First-principles data

When P4O2S2TeSe [Cm, No. 8] is calculated with SCAN, the theoretical direct band gap is 1.263 eV.
We ran r²SCAN on HfGeO4 [Cmmm, No. 65] (under biaxial strain of +3% in the (001) plane) and found that its theoretical direct band gap is 2.147 eV.